Calculations on Ga₃BN₃P (No. 8) (pressure: 3 GPa) with BEEF-vdW yield a density of states N(E) averaged over approximately EF ± 0.2 eV of 0.032 states/eV per atom.